First-principles data

Q: What does GGA-PBEsol give for tetragonal Ti2HfScP2 (I4mm)?
A: The bulk modulus is 146 GPa.

Q: What does GGA-PBEsol give for tetragonal PdCoNb4Ti6 (I4/mmm)?
A: The bulk modulus is 157 GPa.

Task: estimate the MACE-MPA-0 (machine-learned potential) result for eta-Ti3N2.
Answer: bulk modulus 200 GPa

Task: estimate the HSE result for tetragonal Pd4W (I4/mmm).
Answer: bulk modulus 202 GPa

Q: What does PET-OMat-S (machine-learned potential) give for tetragonal Ni6SiSb (P4/mmm)?
A: The bulk modulus is 184 GPa.

Q: What does HSE give for tetragonal CuAg2Mg (I4/mmm)?
A: The bulk modulus is 82 GPa.

Q: What does MACE-MPA-0 (machine-learned potential) give for monoclinic TiNbZr2Si4 (Pm)?
A: The bulk modulus is 160 GPa.

Task: estimate the PET-MAD-S 1.6 (machine-learned potential) result for Li2TiF6 (P-31m).
Answer: bulk modulus 64 GPa

Q: What does GGA-PBEsol give for tetragonal Au3Hf2 (P4/nmm)?
A: The bulk modulus is 169 GPa.

Task: estimate the PET-OMat-S (machine-learned potential) result for Y3AgAl3Si2 (P-62m).
Answer: bulk modulus 87 GPa

Task: estimate the PET-OMAD-S (machine-learned potential) result for tetragonal WMo5Nb4Ta2 (I4/mmm).
Answer: bulk modulus 209 GPa

Q: What does PET-OMAD-S (machine-learned potential) give for monoclinic Al2GaScN4 (P2/m)?
A: The bulk modulus is 213 GPa.